Calculated properties

At the PBE+U level, Sn2Sr3Eu2P6 in Pbam shows a magnetization M of 1.08 μ_B/atom.